First-principles data

- Rb5Ni2Pd3F15 (space group R-3m): r²SCAN+U mean atomic volume 14.9 Å3/atom